DFT results

* InTe (P63/mmc), -0.75% uniaxial strain along [11-20]: PBE+D3(BJ) average lateral strain 0.184 %